Relaxed structures from a DFT study of SiH2Cl adsorbed on Si-terminated NiSi2(111) precovered with 7.8 CO per nm²

They can include metastable forms and reference structures, such as a clean host or a free molecule. Learned potentials proposed many of the starting structures, and made any amorphous part.

A slab (C9ClH2Ni36O9Si73), relaxed in rev-vdW-DF2 with the first 54 atoms held:
130
Lattice="11.5344 0 0 -5.7672 9.9891 0 0 0 27.5" pbc="T T F"
Si 0 2.22 6
Si 3.845 2.22 6
Si 7.69 2.22 6
Si -1.922 5.55 6
Si 1.922 5.55 6
Si 5.767 5.55 6
Si -3.845 8.879 6
Si 0 8.879 6
Si 3.845 8.879 6
Ni 1.922 1.11 6.785
Ni 5.767 1.11 6.785
Ni 9.612 1.11 6.785
Ni 0 4.44 6.785
Ni 3.845 4.44 6.785
Ni 7.69 4.44 6.785
Ni -1.922 7.769 6.785
Ni 1.922 7.769 6.785
Ni 5.767 7.769 6.785
Si 0 0 7.57
Si 3.845 0 7.57
Si 7.69 0 7.57
Si -1.922 3.33 7.57
Si 1.922 3.33 7.57
Si 5.767 3.33 7.57
Si -3.845 6.659 7.57
Si 0 6.659 7.57
Si 3.845 6.659 7.57
Si 1.922 1.11 9.139
Si 5.767 1.11 9.139
Si 9.612 1.11 9.139
Si 0 4.44 9.139
Si 3.845 4.44 9.139
Si 7.69 4.44 9.139
Si -1.922 7.769 9.139
Si 1.922 7.769 9.139
Si 5.767 7.769 9.139
Ni 0 0 9.924
Ni 3.845 0 9.924
Ni 7.69 0 9.924
Ni -1.922 3.33 9.924
Ni 1.922 3.33 9.924
Ni 5.767 3.33 9.924
Ni -3.845 6.659 9.924
Ni 0 6.659 9.924
Ni 3.845 6.659 9.924
Si 0 2.22 10.709
Si 3.845 2.22 10.709
Si 7.69 2.22 10.709
Si -1.922 5.55 10.709
Si 1.922 5.55 10.709
Si 5.767 5.55 10.709
Si -3.845 8.879 10.709
Si 0 8.879 10.709
Si 3.845 8.879 10.709
Si 1.944 3.309 12.289
Si 5.786 3.306 12.285
Si 9.623 3.29 12.289
Si -3.82 6.64 12.272
Si 3.88 6.649 12.266
Si 0.011 6.657 12.28
Si -5.729 9.976 12.281
Si -1.899 9.982 12.28
Si 1.957 9.979 12.282
Ni -1.908 5.51 13.037
Ni 1.948 5.555 13.012
Ni 3.89 8.855 13.043
Ni 0.028 2.201 13.084
Ni 3.856 2.201 13.072
Ni 7.698 2.184 13.09
Ni 5.789 5.545 13.058
Ni -3.814 8.854 13.07
Ni 0.037 8.891 13.058
Si 0.021 4.426 13.813
Si 3.865 4.434 13.816
Si 7.696 4.414 13.819
Si -1.877 7.739 13.794
Si 1.958 7.778 13.829
Si 1.943 1.077 13.917
Si 5.765 1.103 13.945
Si 9.646 1.077 13.857
Si 5.811 7.745 13.902
Si 1.946 5.547 15.316
Si -1.946 5.472 15.399
Si 5.783 5.577 15.445
Si 3.927 8.774 15.394
Si 0.088 8.887 15.438
Si 7.743 2.113 15.476
Si 0.079 2.235 15.495
Si 3.818 2.249 15.465
Si -3.8 8.805 15.457
Ni 9.681 1.037 16.141
Ni 7.668 4.367 16.098
Ni 0.028 4.46 16.113
Ni 3.831 4.473 16.104
Ni -1.845 7.697 16.06
Ni 1.969 7.751 16.15
Ni 1.98 1.051 16.284
Ni 5.741 1.102 16.347
Ni 5.854 7.746 16.323
Si 5.744 3.363 16.842
Si -1.903 9.858 16.848
Si -1.899 3.295 16.868
Si -3.711 6.562 16.945
Si 0.03 6.637 16.85
Si -5.748 9.98 16.925
Si 2.352 9.755 17.212
Si 1.837 3.936 17.343
Si 3.435 6.448 17.295
C 2.266 2.135 17.933
C 5.122 7.102 18.044
C 6.556 0.624 18.064
C -2.096 9.39 18.645
C 5.54 3.587 18.663
C 2.59 5.257 18.654
C 0.071 6.869 18.676
C -5.535 9.889 18.757
C 3.147 9.162 18.904
O 2.774 1.853 18.982
O 5.54 6.934 19.148
O 6.296 0.748 19.221
Si -2.054 3.627 19.172
H -2.301 5.075 19.447
O -2.186 9.019 19.729
H 8.413 2.785 19.792
O 5.408 3.74 19.795
O 2.813 5.116 19.82
O 0.064 7.058 19.815
O -5.291 9.756 19.875
Cl -0.245 3.126 20.08
O 3.007 9.149 20.052

A slab (C9ClH2Ni36O9Si73), relaxed in rev-vdW-DF2 with the first 54 atoms held:
130
Lattice="11.5344 0 0 -5.7672 9.9891 0 0 0 27.5" pbc="T T F"
Si 0 2.22 6
Si 3.845 2.22 6
Si 7.69 2.22 6
Si -1.922 5.55 6
Si 1.922 5.55 6
Si 5.767 5.55 6
Si -3.845 8.879 6
Si 0 8.879 6
Si 3.845 8.879 6
Ni 1.922 1.11 6.785
Ni 5.767 1.11 6.785
Ni 9.612 1.11 6.785
Ni 0 4.44 6.785
Ni 3.845 4.44 6.785
Ni 7.69 4.44 6.785
Ni -1.922 7.769 6.785
Ni 1.922 7.769 6.785
Ni 5.767 7.769 6.785
Si 0 0 7.57
Si 3.845 0 7.57
Si 7.69 0 7.57
Si -1.922 3.33 7.57
Si 1.922 3.33 7.57
Si 5.767 3.33 7.57
Si -3.845 6.659 7.57
Si 0 6.659 7.57
Si 3.845 6.659 7.57
Si 1.922 1.11 9.139
Si 5.767 1.11 9.139
Si 9.612 1.11 9.139
Si 0 4.44 9.139
Si 3.845 4.44 9.139
Si 7.69 4.44 9.139
Si -1.922 7.769 9.139
Si 1.922 7.769 9.139
Si 5.767 7.769 9.139
Ni 0 0 9.924
Ni 3.845 0 9.924
Ni 7.69 0 9.924
Ni -1.922 3.33 9.924
Ni 1.922 3.33 9.924
Ni 5.767 3.33 9.924
Ni -3.845 6.659 9.924
Ni 0 6.659 9.924
Ni 3.845 6.659 9.924
Si 0 2.22 10.709
Si 3.845 2.22 10.709
Si 7.69 2.22 10.709
Si -1.922 5.55 10.709
Si 1.922 5.55 10.709
Si 5.767 5.55 10.709
Si -3.845 8.879 10.709
Si 0 8.879 10.709
Si 3.845 8.879 10.709
Si 7.728 0.013 12.288
Si -1.883 3.313 12.29
Si 1.968 3.301 12.29
Si 5.799 3.315 12.289
Si -3.826 6.641 12.275
Si 0.022 6.668 12.288
Si 3.871 6.657 12.267
Si -5.737 9.977 12.277
Si -1.9 9.978 12.277
Ni -1.896 5.533 13.048
Ni 1.952 5.543 13.012
Ni 5.774 5.554 13.043
Ni -3.827 8.857 13.042
Ni 0.048 2.201 13.07
Ni 3.889 2.185 13.112
Ni 7.734 2.228 13.074
Ni 0.04 8.911 13.071
Ni 3.881 8.861 13.06
Si 9.661 1.089 13.828
Si 0.026 4.421 13.811
Si 3.868 4.424 13.824
Si 7.691 4.457 13.837
Si -1.889 7.763 13.787
Si 1.956 7.769 13.818
Si 1.951 1.079 13.921
Si 5.827 1.131 13.944
Si 5.788 7.751 13.902
Si 1.954 5.528 15.311
Si -1.899 5.496 15.423
Si 5.705 5.553 15.426
Si -3.855 8.805 15.413
Si 3.878 8.802 15.446
Si 0.02 8.902 15.422
Si 0.097 2.238 15.476
Si 3.851 2.166 15.496
Si 7.788 2.246 15.457
Ni 9.694 1.087 16.095
Ni 3.817 4.395 16.127
Ni 0.047 4.453 16.121
Ni 7.678 4.47 16.133
Ni -1.874 7.731 16.07
Ni 1.919 7.746 16.129
Ni 1.973 1.006 16.33
Ni 5.799 7.729 16.309
Ni 5.899 1.137 16.378
Si 0.01 6.636 16.84
Si -1.885 3.321 16.888
Si 5.788 3.392 16.899
Si -3.772 6.634 16.879
Si -1.91 9.853 16.879
Si 2.06 9.959 16.864
Si 5.76 9.972 16.908
Si 1.861 3.79 17.312
Si 3.287 6.379 17.321
C 4.991 7.03 17.976
C 5.109 0.568 18.135
C 2.098 1.988 18.059
C -3.427 7.224 18.605
C 5.572 3.609 18.72
C 2.479 5.116 18.657
C -0.067 6.897 18.66
C 2.363 9.693 18.664
C 5.682 9.882 18.746
O 5.43 6.846 19.077
O 2.372 1.689 19.176
Si 9.353 3.533 19.19
O 5.361 0.63 19.292
H -2.578 4.926 19.546
O -3.193 7.674 19.642
H 8.3 2.584 19.666
O 2.697 5.021 19.83
O -0.117 7.118 19.792
O 2.526 9.521 19.794
O 5.432 3.751 19.853
O 5.678 9.75 19.89
Cl -0.416 3.139 20.21

A slab (C9ClH2Ni36O9Si73), relaxed in rev-vdW-DF2 with the first 54 atoms held:
130
Lattice="11.5344 0 0 -5.7672 9.9891 0 0 0 27.5" pbc="T T F"
Si 0 2.22 6
Si 3.845 2.22 6
Si 7.69 2.22 6
Si -1.922 5.55 6
Si 1.922 5.55 6
Si 5.767 5.55 6
Si -3.845 8.879 6
Si 0 8.879 6
Si 3.845 8.879 6
Ni 1.922 1.11 6.785
Ni 5.767 1.11 6.785
Ni 9.612 1.11 6.785
Ni 0 4.44 6.785
Ni 3.845 4.44 6.785
Ni 7.69 4.44 6.785
Ni -1.922 7.769 6.785
Ni 1.922 7.769 6.785
Ni 5.767 7.769 6.785
Si 0 0 7.57
Si 3.845 0 7.57
Si 7.69 0 7.57
Si -1.922 3.33 7.57
Si 1.922 3.33 7.57
Si 5.767 3.33 7.57
Si -3.845 6.659 7.57
Si 0 6.659 7.57
Si 3.845 6.659 7.57
Si 1.922 1.11 9.139
Si 5.767 1.11 9.139
Si 9.612 1.11 9.139
Si 0 4.44 9.139
Si 3.845 4.44 9.139
Si 7.69 4.44 9.139
Si -1.922 7.769 9.139
Si 1.922 7.769 9.139
Si 5.767 7.769 9.139
Ni 0 0 9.924
Ni 3.845 0 9.924
Ni 7.69 0 9.924
Ni -1.922 3.33 9.924
Ni 1.922 3.33 9.924
Ni 5.767 3.33 9.924
Ni -3.845 6.659 9.924
Ni 0 6.659 9.924
Ni 3.845 6.659 9.924
Si 0 2.22 10.709
Si 3.845 2.22 10.709
Si 7.69 2.22 10.709
Si -1.922 5.55 10.709
Si 1.922 5.55 10.709
Si 5.767 5.55 10.709
Si -3.845 8.879 10.709
Si 0 8.879 10.709
Si 3.845 8.879 10.709
Si 7.727 0.012 12.288
Si -1.884 3.312 12.29
Si 1.968 3.3 12.29
Si 5.798 3.313 12.289
Si -3.827 6.639 12.276
Si 0.021 6.667 12.288
Si 3.87 6.655 12.267
Si -5.738 9.976 12.277
Si -1.901 9.977 12.277
Ni -1.897 5.531 13.048
Ni 1.95 5.542 13.012
Ni 5.773 5.552 13.042
Ni -3.828 8.856 13.042
Ni 0.048 2.2 13.07
Ni 3.888 2.183 13.112
Ni 7.733 2.226 13.074
Ni 0.039 8.91 13.071
Ni 3.88 8.859 13.06
Si 9.661 1.087 13.828
Si 0.024 4.419 13.811
Si 3.866 4.422 13.824
Si 7.689 4.455 13.837
Si -1.89 7.762 13.787
Si 1.955 7.767 13.819
Si 1.951 1.078 13.921
Si 5.826 1.129 13.945
Si 5.787 7.749 13.901
Si 1.952 5.525 15.311
Si -1.901 5.494 15.423
Si 5.703 5.549 15.426
Si -3.857 8.802 15.413
Si 3.877 8.797 15.446
Si 0.018 8.9 15.422
Si 0.096 2.235 15.475
Si 3.85 2.163 15.497
Si 7.787 2.242 15.456
Ni 9.694 1.082 16.095
Ni 0.044 4.449 16.121
Ni 3.813 4.392 16.127
Ni 7.676 4.466 16.133
Ni -1.877 7.728 16.07
Ni 1.916 7.744 16.13
Ni 1.971 1.002 16.331
Ni 5.797 7.724 16.307
Ni 5.898 1.134 16.379
Si 0.007 6.633 16.839
Si -1.887 3.317 16.886
Si 5.786 3.39 16.9
Si -3.773 6.631 16.878
Si -1.912 9.85 16.879
Si 2.059 9.957 16.865
Si 5.758 9.968 16.908
Si 1.858 3.784 17.311
Si 3.279 6.375 17.324
C 4.99 7.015 17.971
C 5.108 0.563 18.135
C 2.094 1.984 18.06
C -3.431 7.215 18.607
C 5.556 3.603 18.72
C 2.469 5.11 18.658
C -0.075 6.886 18.66
C 2.364 9.684 18.663
C 5.694 9.859 18.745
O 5.436 6.818 19.067
O 2.368 1.685 19.178
Si 9.333 3.515 19.185
O 5.362 0.621 19.292
H 8.263 2.576 19.64
H -2.579 4.91 19.554
O -3.195 7.657 19.646
O 2.682 5.018 19.832
O -0.13 7.101 19.794
O 2.53 9.502 19.791
O 5.405 3.738 19.852
O 5.702 9.71 19.887
Cl -0.45 3.082 20.214

A slab (C9ClH2Ni36O9Si73), relaxed in rev-vdW-DF2 with the first 54 atoms held:
130
Lattice="11.5344 0 0 -5.7672 9.9891 0 0 0 27.5" pbc="T T F"
Si 0 2.22 6
Si 3.845 2.22 6
Si 7.69 2.22 6
Si -1.922 5.55 6
Si 1.922 5.55 6
Si 5.767 5.55 6
Si -3.845 8.879 6
Si 0 8.879 6
Si 3.845 8.879 6
Ni 1.922 1.11 6.785
Ni 5.767 1.11 6.785
Ni 9.612 1.11 6.785
Ni 0 4.44 6.785
Ni 3.845 4.44 6.785
Ni 7.69 4.44 6.785
Ni -1.922 7.769 6.785
Ni 1.922 7.769 6.785
Ni 5.767 7.769 6.785
Si 0 0 7.57
Si 3.845 0 7.57
Si 7.69 0 7.57
Si -1.922 3.33 7.57
Si 1.922 3.33 7.57
Si 5.767 3.33 7.57
Si -3.845 6.659 7.57
Si 0 6.659 7.57
Si 3.845 6.659 7.57
Si 1.922 1.11 9.139
Si 5.767 1.11 9.139
Si 9.612 1.11 9.139
Si 0 4.44 9.139
Si 3.845 4.44 9.139
Si 7.69 4.44 9.139
Si -1.922 7.769 9.139
Si 1.922 7.769 9.139
Si 5.767 7.769 9.139
Ni 0 0 9.924
Ni 3.845 0 9.924
Ni 7.69 0 9.924
Ni -1.922 3.33 9.924
Ni 1.922 3.33 9.924
Ni 5.767 3.33 9.924
Ni -3.845 6.659 9.924
Ni 0 6.659 9.924
Ni 3.845 6.659 9.924
Si 0 2.22 10.709
Si 3.845 2.22 10.709
Si 7.69 2.22 10.709
Si -1.922 5.55 10.709
Si 1.922 5.55 10.709
Si 5.767 5.55 10.709
Si -3.845 8.879 10.709
Si 0 8.879 10.709
Si 3.845 8.879 10.709
Si -1.893 3.308 12.279
Si 1.947 3.331 12.264
Si 5.772 3.297 12.286
Si -3.825 6.639 12.289
Si 0.016 6.648 12.26
Si 3.886 6.645 12.272
Si 1.957 9.948 12.289
Si -5.732 9.982 12.291
Si -1.926 9.959 12.298
Ni 7.703 2.188 13.023
Ni -1.885 5.522 13.041
Ni 1.942 5.562 13.017
Ni 0.048 2.236 13.089
Ni 3.836 2.191 13.076
Ni 5.795 5.514 13.053
Ni -3.845 8.841 13.11
Ni 3.897 8.844 13.09
Ni 0.02 8.851 13.051
Si 5.765 1.079 13.821
Si 9.64 1.101 13.808
Si 3.849 4.428 13.797
Si 7.722 4.418 13.816
Si -1.889 7.732 13.841
Si 1.931 1.082 13.908
Si 0.04 4.463 13.903
Si 5.782 7.705 13.941
Si 1.951 7.769 13.885
Si 7.674 2.178 15.333
Si 3.84 2.24 15.446
Si -1.909 5.465 15.416
Si 1.961 5.608 15.37
Si 0.077 8.883 15.433
Si 0.023 2.338 15.451
Si 5.796 5.476 15.45
Si -3.856 8.871 15.479
Si 3.907 8.899 15.455
Ni 5.75 1.096 16.129
Ni 9.634 1.158 16.096
Ni 3.852 4.437 16.088
Ni 7.699 4.356 16.123
Ni -1.908 7.723 16.114
Ni 1.931 1.076 16.312
Ni 0.083 4.533 16.335
Ni 2.021 7.781 16.253
Ni 5.815 7.669 16.379
Si -1.865 9.943 16.841
Si 11.471 0.088 16.888
Si 2.003 3.453 16.934
Si -3.767 6.549 16.877
Si 3.853 6.556 16.927
Si 0.042 6.747 16.898
Si 5.755 3.3 16.971
Si 9.239 3.148 17.252
Si 7.593 0.675 17.378
C 2.267 8.854 17.873
C 1.857 1.96 18.118
C -0.741 4.022 18.067
C 5.866 8.652 18.135
C 8.569 1.917 18.622
C -2.058 9.44 18.602
C -3.459 6.309 18.685
C 0.018 6.976 18.727
C 3.745 6.512 18.833
O 2.77 8.574 18.942
O 1.732 1.64 19.25
O -0.45 4.069 19.218
Si 5.357 3.267 19.313
O 6.055 8.398 19.277
H 3.907 3.503 19.561
O 8.957 1.681 19.731
O -2.286 9.118 19.687
O -3.184 6.151 19.794
O 3.901 6.168 19.919
O 0.003 7.043 19.878
H 6.186 4.284 20.024
Cl 5.765 1.425 20.191

A slab (C9ClH2Ni36O9Si73), relaxed in rev-vdW-DF2 with the first 54 atoms held:
130
Lattice="11.5344 0 0 -5.7672 9.9891 0 0 0 27.5" pbc="T T F"
Si 0 2.22 6
Si 3.845 2.22 6
Si 7.69 2.22 6
Si -1.922 5.55 6
Si 1.922 5.55 6
Si 5.767 5.55 6
Si -3.845 8.879 6
Si 0 8.879 6
Si 3.845 8.879 6
Ni 1.922 1.11 6.785
Ni 5.767 1.11 6.785
Ni 9.612 1.11 6.785
Ni 0 4.44 6.785
Ni 3.845 4.44 6.785
Ni 7.69 4.44 6.785
Ni -1.922 7.769 6.785
Ni 1.922 7.769 6.785
Ni 5.767 7.769 6.785
Si 0 0 7.57
Si 3.845 0 7.57
Si 7.69 0 7.57
Si -1.922 3.33 7.57
Si 1.922 3.33 7.57
Si 5.767 3.33 7.57
Si -3.845 6.659 7.57
Si 0 6.659 7.57
Si 3.845 6.659 7.57
Si 1.922 1.11 9.139
Si 5.767 1.11 9.139
Si 9.612 1.11 9.139
Si 0 4.44 9.139
Si 3.845 4.44 9.139
Si 7.69 4.44 9.139
Si -1.922 7.769 9.139
Si 1.922 7.769 9.139
Si 5.767 7.769 9.139
Ni 0 0 9.924
Ni 3.845 0 9.924
Ni 7.69 0 9.924
Ni -1.922 3.33 9.924
Ni 1.922 3.33 9.924
Ni 5.767 3.33 9.924
Ni -3.845 6.659 9.924
Ni 0 6.659 9.924
Ni 3.845 6.659 9.924
Si 0 2.22 10.709
Si 3.845 2.22 10.709
Si 7.69 2.22 10.709
Si -1.922 5.55 10.709
Si 1.922 5.55 10.709
Si 5.767 5.55 10.709
Si -3.845 8.879 10.709
Si 0 8.879 10.709
Si 3.845 8.879 10.709
Si -1.918 3.325 12.296
Si 1.942 3.293 12.286
Si 5.797 3.301 12.283
Si 3.88 6.64 12.268
Si -3.815 6.661 12.275
Si 0.026 6.663 12.284
Si -5.737 9.973 12.287
Si -1.883 9.967 12.277
Si 1.973 9.978 12.288
Ni 1.951 5.532 13.023
Ni 5.806 5.546 13.023
Ni 0 2.207 13.056
Ni 3.867 2.18 13.058
Ni 7.71 2.201 13.097
Ni -1.907 5.564 13.064
Ni 3.892 8.833 13.064
Ni -3.809 8.871 13.06
Ni 0.058 8.887 13.054
Si 0.013 4.427 13.784
Si 3.885 4.418 13.76
Si 7.701 4.434 13.838
Si -1.869 7.793 13.846
Si 1.925 1.102 13.86
Si 5.787 1.099 13.928
Si 9.639 1.06 13.85
Si 1.963 7.749 13.855
Si 5.829 7.74 13.9
Si 1.971 5.448 15.334
Si -1.898 5.544 15.438
Si 5.777 5.546 15.403
Si 3.949 8.722 15.431
Si 0.137 8.878 15.439
Si 7.766 2.134 15.492
Si 0.004 2.244 15.459
Si 3.844 2.175 15.463
Si -3.819 8.876 15.455
Ni 3.907 4.38 16.022
Ni 9.675 1.003 16.134
Ni 7.728 4.414 16.117
Ni 0.016 4.473 16.073
Ni -1.842 7.809 16.131
Ni 1.895 1.129 16.169
Ni 1.988 7.679 16.178
Ni 5.788 1.091 16.324
Ni 5.876 7.701 16.294
Si 5.808 3.352 16.833
Si 3.826 0.001 16.878
Si -1.877 3.284 16.873
Si -3.719 6.606 16.857
Si 0.032 6.637 16.862
Si -5.737 9.971 16.934
Si 1.921 3.401 17.009
Si 2.407 9.691 17.23
Si 3.253 6.189 17.36
C 5.015 6.845 17.912
C 6.561 0.495 18.036
C 2.467 4.728 18.509
C 3.41 0.351 18.647
C -3.344 6.971 18.634
C 5.604 3.45 18.665
C 0.046 6.781 18.692
C 5.936 9.638 18.743
C 3.206 9.129 18.91
O 5.53 6.57 18.964
O 6.223 0.499 19.18
Si 9.58 3.28 19.202
H 8.531 2.336 19.692
O 2.639 4.539 19.676
O -3.095 7.244 19.727
O 3.142 0.484 19.761
O 5.448 3.483 19.805
H -2.208 4.64 19.755
O 0.036 6.91 19.84
O -5.333 9.362 19.834
Cl -0.118 2.663 19.963
O 3.066 9.063 20.057

A slab (C9Ni36O9Si72), relaxed in rev-vdW-DF2 with the first 54 atoms held:
126
Lattice="11.5344 0 0 -5.7672 9.9891 0 0 0 27.5" pbc="T T F"
Si 0 2.22 6
Si 3.845 2.22 6
Si 7.69 2.22 6
Si -1.922 5.55 6
Si 1.922 5.55 6
Si 5.767 5.55 6
Si -3.845 8.879 6
Si 0 8.879 6
Si 3.845 8.879 6
Ni 1.922 1.11 6.785
Ni 5.767 1.11 6.785
Ni 9.612 1.11 6.785
Ni 0 4.44 6.785
Ni 3.845 4.44 6.785
Ni 7.69 4.44 6.785
Ni -1.922 7.769 6.785
Ni 1.922 7.769 6.785
Ni 5.767 7.769 6.785
Si 0 0 7.57
Si 3.845 0 7.57
Si 7.69 0 7.57
Si -1.922 3.33 7.57
Si 1.922 3.33 7.57
Si 5.767 3.33 7.57
Si -3.845 6.659 7.57
Si 0 6.659 7.57
Si 3.845 6.659 7.57
Si 1.922 1.11 9.139
Si 5.767 1.11 9.139
Si 9.612 1.11 9.139
Si 0 4.44 9.139
Si 3.845 4.44 9.139
Si 7.69 4.44 9.139
Si -1.922 7.769 9.139
Si 1.922 7.769 9.139
Si 5.767 7.769 9.139
Ni 0 0 9.924
Ni 3.845 0 9.924
Ni 7.69 0 9.924
Ni -1.922 3.33 9.924
Ni 1.922 3.33 9.924
Ni 5.767 3.33 9.924
Ni -3.845 6.659 9.924
Ni 0 6.659 9.924
Ni 3.845 6.659 9.924
Si 0 2.22 10.709
Si 3.845 2.22 10.709
Si 7.69 2.22 10.709
Si -1.922 5.55 10.709
Si 1.922 5.55 10.709
Si 5.767 5.55 10.709
Si -3.845 8.879 10.709
Si 0 8.879 10.709
Si 3.845 8.879 10.709
Si 1.943 3.293 12.281
Si 5.802 3.303 12.281
Si 9.62 3.311 12.288
Si 3.879 6.639 12.275
Si -3.811 6.657 12.273
Si 0.021 6.658 12.282
Si -5.737 9.969 12.283
Si -1.883 9.971 12.277
Si 1.965 9.973 12.284
Ni 1.942 5.53 13.025
Ni 5.814 5.546 13.037
Ni 0.009 2.199 13.058
Ni 3.873 2.184 13.053
Ni 7.71 2.192 13.094
Ni -1.908 5.545 13.056
Ni 3.887 8.837 13.066
Ni -3.805 8.872 13.059
Ni 0.046 8.885 13.067
Si 0.01 4.416 13.805
Si 3.885 4.423 13.756
Si 7.71 4.419 13.848
Si -1.875 7.767 13.843
Si 1.934 1.105 13.867
Si 5.792 1.099 13.944
Si 9.643 1.062 13.869
Si 1.957 7.748 13.853
Si 5.827 7.746 13.901
Si 1.964 5.447 15.339
Si 3.852 2.196 15.449
Si -1.9 5.499 15.421
Si 5.793 5.554 15.422
Si 3.939 8.722 15.433
Si -3.805 8.885 15.445
Si 7.778 2.133 15.483
Si -0.001 2.239 15.459
Si 0.116 8.875 15.452
Ni 3.915 4.402 16.016
Ni 7.735 4.392 16.135
Ni 0.018 4.454 16.108
Ni -1.854 7.778 16.122
Ni 9.675 1.006 16.167
Ni 1.926 1.133 16.176
Ni 1.974 7.673 16.172
Ni 5.774 1.09 16.342
Ni 5.885 7.72 16.295
Si 5.802 3.348 16.82
Si -3.718 6.605 16.841
Si 0.022 6.627 16.855
Si -5.716 9.98 16.92
Si -1.943 9.972 16.876
Si -1.871 3.28 16.994
Si 1.946 3.402 17.003
Si 2.368 9.69 17.207
Si 3.262 6.196 17.367
C 5.005 6.921 17.927
C 6.583 0.573 18.055
C 2.44 4.732 18.509
C 5.63 3.554 18.648
C -3.415 6.56 18.677
C 0.05 6.825 18.683
C -2.223 9.881 18.7
C -5.564 9.844 18.751
C 3.16 9.107 18.893
O 5.503 6.722 19.004
O 6.317 0.68 19.213
O 2.565 4.549 19.684
O 5.504 3.653 19.786
O -3.073 6.518 19.776
O 0.041 6.995 19.825
O -2.418 9.746 19.829
O -5.357 9.716 19.881
O 3.01 9.064 20.038
